DFT results

amorphous Al2O3 surface with an OH density of 7.2 nm⁻², MoCl5 adsorbed on a full inhibitor layer of iodoethane (bound by EtI + H* → C2H5* + HI; 4.5 per nm²), 1.11 nm² surface unit cell / rev-vdW-DF2//r2SCAN+rVV10 (remark: not checked against measurements; one patch of a glass that a learned potential made; the slab has a lower form) / adsorption energy for molecular (undissociated) adsorption, negative if favourable -1.10 eV
amorphous SiO2 with 4.1 OH per nm², carrying the product of O-H* + Mo(C6H6)2 → O-Mo(C6H6)(C6H6·H)*, H2 adsorbed, 1.45 nm² surface unit cell / HSE06-D3(BJ)//r2SCAN+rVV10 (remark: not checked against measurements; one patch of a glass that a learned potential made; the precursor's own reaction is doubtful; the slab has a lower form) / adsorption energy for molecular (undissociated) adsorption, negative if favourable -0.11 eV
amorphous Si3N4, surface groups: 4.3 NH2/nm² + 4.3 NH/nm², tetraisopropoxohafnium adsorbed on a full inhibitor layer of acetylacetone (enol) (bound by Hacac + NH2* → C5H7O2* + NH3; 3.4 per nm²), 1.16 nm² surface unit cell / optB88-vdW//r2SCAN+rVV10 (remark: not checked against measurements; crowded by its periodic images; one patch of a glass that a learned potential made; the slab has a lower form) / adsorption energy for molecular (undissociated) adsorption, negative if favourable -1.64 eV
bare W(110) surface, tricarbonyl(trimethylenemethane)ruthenium adsorbed on a full inhibitor layer of pyridine (bound by pyridine → C5H4N* + ½ H2; 4.7 per nm²), less one molecule per cell,, 1.48 nm² surface unit cell / r2SCAN+rVV10 (remark: not checked against measurements) / adsorption energy for molecular (undissociated) adsorption, negative if favourable -0.84 eV
bare Ru(0001) surface, bis(cyclopentadienyl)dimethylhafnium adsorbed on a full inhibitor layer of pyridine (bound by pyridine → pyridine*; 2.5 per nm²), 1.57 nm² surface unit cell / rev-vdW-DF2//r2SCAN+rVV10 (remark: not checked against measurements) / adsorption energy for molecular (undissociated) adsorption, negative if favourable -0.67 eV
H/O/TiN(111) with a full O layer on the next-layer N sites and an H:O ratio of 1:3, H sitting on O, tricarbonyl(cycloheptatriene)molybdenum adsorbed, 0.93 nm² surface unit cell / RPBE//r2SCAN+rVV10 (remark: not checked against measurements) / adsorption energy for molecular (undissociated) adsorption, negative if favourable 0.22 eV